{"compound": "ScPdAu4(010)", "space_group": "C2/m", "system": "12.9 Å thick", "method": "DFT-HSE06", "electronic density of states near the Fermi level (within about 0.2 eV) [states/eV per atom]": 0.344}
{"compound": "Ba2Sr8Mg(110)", "space_group": "C2/m", "system": "12.1 Å thick", "method": "DFT-PBEsol", "surface energy [J/m²]": 0.42}
{"compound": "Pt3Ag", "space_group": "I4/mmm", "system": "point defect Cd_Ag, 1 out of 8", "method": "optB88-vdW", "remark": "doubtful: it includes the strain energy of another functional's geometry", "energy of substitution [eV]": -0.91}
{"compound": "Au5Ag6Cu", "space_group": "Immm", "method": "DFT-r2SCAN", "average volume per atom [Å3/atom]": 16.9}